We ran r²SCAN on Sc2Fe3Co (P63/mmc) and found that its absorption of a small sphere in water (400 to 700 nm) is 15 μm²/μm³ and its absorption of a small sphere in water (700 to 1350 nm) is 4.1 μm²/μm³.
When Y$_4$AsSe$_3$ (I4/mmm) is calculated with r²SCAN, the absorption of a small sphere in water (400 to 700 nm) is 29 μm²/μm³ and the absorption of a small sphere in water (700 to 1350 nm) is 15 μm²/μm³.